Simulation summary

r2SCAN gives monoclinic BaSnCuSe3 (P2_1/m) (under biaxial strain of +2% in the (010) plane) a mean atomic volume of 28 Å3/atom.

r2SCAN gives monoclinic RhCo2Ni8 (C2/m) (under biaxial strain of -1.6% in the (010) plane) a magnetization M of 0.9 Bohr magnetons per atom.

r2SCAN gives Mo5Fe (C2/m) a ρ of 9.772 g/cm^3, an average nearest-neighbour interatomic distance of 2.684 Å, a unit-cell edge length a of 9.797 Å, a b lattice parameter of 3.139 Å, a lattice constant c of 6.233 Å and a lattice angle β of the conventional cell of 108.3 deg.

revTPSS gives tetragonal Ga5Bi2AsSb2 (I-4m2) an electronic DOS in a window of about ±0.2 eV centered on the Fermi energy of 0.038 states/eV per atom.

mBEEF gives CeIrAl4Si2 (P4/mmm) (remark: doubtful: the average over energy may be far from the value at the Fermi level itself, and can even change the other way) an electronic DOS in a window of about ±0.2 eV centered on the Fermi energy of 0.698 states/eV per atom.

r2SCAN gives cubic CsBaH3 (Pm-3m) a mean atomic volume of 28 Å3/atom.

PBEsol+DMFT predicts that cubic Mn3Ga (Pm-3m) has a largest long-lived d-shell local moment in the paramagnetic state of 3.178 μ_B and a highest instantaneous on-site magnetic moment of the d electrons of 3.430 μ_B.

HSE06+D3(BJ) gives TaPtSe4 (C2/c) (remark: doubtful: the cell's symmetry or starting geometry may have kept it from a lower structure) an electronic DOS in a window of about ±0.4 eV centered on the Fermi energy of 0.331 states/eV per atom.

LDA predicts that Hf5TaAg2 (P-4m2) (+2.4% uniaxial strain along [001]) has a theoretical VBM–CBM gap of 0.0 eV.

PBEsol gives orthorhombic Zr2PdSi2 (Immm) (at p = 1.5 GPa) a mean atomic volume of 16 Å3/atom.

HSE06 predicts that Ti4O5 (I4/m) (+2% biaxial strain in the (001) plane, other dimensions held) has a theoretical VBM–CBM gap of 0.0 eV.

r2SCAN gives tetragonal Sc4NiIn3 (P4/mmm) (AFM, alternating (100) planes) an electronic DOS in a window of about ±0.4 eV centered on the Fermi energy of 0.706 states/eV per atom, a max. atomic spin moment m_s of 0.000 μ_B and an energy with respect to the ferromagnetically initialized state of 80.14 meV per Ni atom.